crystal; symmetry; system; method; remark; result; lab value
Fe3Co; Cmmm, No. 65; -; DFT (LDA); doubtful: it includes the strain energy of another functional's geometry; ΔEf 0.0 eV atom⁻¹; -
MgCd3Nb4Bi4; Amm2, No. 38; -; r2SCAN-L; -; theoretical E_gap 0.0 eV; -
Zn6N; P-31m, No. 162; cell parameters taken from Cr6N; DFT (LDA); -; DOS within ~0.2 eV of EF 0.436 states/eV per atom; -
SnSSe; Ima2, No. 46; -; r2SCAN+rVV10; -; mean atomic volume 31 Å3/atom; -
La7YO12; Pm, No. 6; (001) in-plane biaxial strain of -0.8%; DFT-r2SCAN; -; mean atomic volume 15 Å3/atom; -
C28H24N2O4S4; P-1, No. 2; at 2 GPa; r2SCAN+D4; doubtful; hole effective mass (harmonic mean over directions) 8.859 m₀; -
C4H9NO4Se; Pc, No. 7; (001) in-plane biaxial strain of +0.8%; HSE06+D3(BJ); -; "theoretical min. direct gap 5.305 eV; hole effective mass (harmonic mean over directions) 2.343 m₀"; -
GaBP2; R3m, No. 160; -; DFT-HSE06; -; theoretical E_gap 1.2 eV; -
Na2Hg2CaBi2; R-3m, No. 166; (0001) in-plane biaxial strain of +1%; TM; -; theoretical E_gap 0.0 eV; -
VPtSSe3; P3m1; -; r2SCAN+D3(BJ); -; net spin moment 0.2 μB/atom; -
Ge3ZrO8; P-42m, No. 111; cell parameters taken from Hf3ZrO8; DFT-PBEsol; -; "mean nearest-neighbour (NN) spacing 1.919 Å; mean bond length between the Ge site and its 4 nearest neighbours 1.917 Å"; -
Hf2Ti2NbN5; R-3m; -1.2% biaxial strain in the (0001) plane; DFT-HSE06; -; theoretical E_gap 0.0 eV; -
Sn2BiTeSe3; C2, No. 5; -; vdW-DF-C09; doubtful: it includes the strain energy of another functional's geometry; ΔEf -0.3 eV atom⁻¹; -
Ba2LaAcO4Br2; Amm2, No. 38; cell parameters taken from Ba2LaAcO4I2; B3LYP; -; theoretical E_gap 4.6 eV; -
TiMoHfO9; P4mm; -; DFT-HSE06; doubtful: it relaxed to a cell whose proportions differ from the given one's by over 8%; net spin moment 0.3 μB/atom; -
austenite (Fe); -; uniaxially strained by -1.5% along [110], zero transverse strain; AM05; -; "DOS within ~0.2 eV of EF 1.846 states/eV per atom; mean magnitude of the group velocity on the Fermi surface 3.204 10⁵ m/s; degree of spin polarisation around EF 26.42 %; largest local magnetic moment (spin contribution) 1.207 μ_B"; unstrained Fe (fcc, Fm-3m): ordered moment 0.7 μB (for Fe, metastable fcc phase)
MnFe8Ni3; Pmmm, No. 47; cell parameters taken from MnFe8Pd3; DFT (LDA); -; net spin moment 2.2 μB/atom; -
MnPdP; P-62m; spins 120° order; DFT-HSE06; doubtful: the result may owe much to the strain of another method's geometry; ΔE vs. the calculation with initially parallel spins 66.74 meV per Mn atom; -
Ta4VTi5; P4/mmm; on the lattice of Ta4VMn5; DFT-r2SCAN; -; theoretical E_gap 0.0 eV; -
SrPtGe2; R-3m, No. 166; -; DFT-PBEsol; -; "DOS within ~0.2 eV of EF 0.308 states/eV per atom; mean magnitude of the group velocity on the Fermi surface 7.078 10⁵ m/s"; -
chalcopyrite CuAlS2; I-42d, No. 122; [100], [001] shear strain component = +4.5%; DFT-PBEsol; -; "hole effective mass (harmonic mean over directions) 0.660 m₀; E_strained − E_unstrained 5.606 meV per atom; shear component of the stress tensor 2.197 GPa"; unstrained CuAlS2 (I-42d): hole mass 1.1 m_e (single crystal, heavy holes, topmost valence band V1, from exciton translation mass 1.0-1.3, exciton reflectivity analysis)
TaNb2S3Se3; P3m1, No. 156; -; r2SCAN+rVV10; -; DOS within ~0.2 eV of EF 0.598 states/eV per atom; -
Ni3InSn2; P6/mmm, No. 191; -; DFT-HSE06; doubtful: it includes the strain energy of another functional's geometry; ΔEf -0.3 eV atom⁻¹; -
C14H18Ag2Cl4N2; C2/m, No. 12; (001) in-plane biaxial strain of +1.5%; r2SCAN+D3(BJ); doubtful; hole effective mass (harmonic mean over directions) 3.128 m₀; -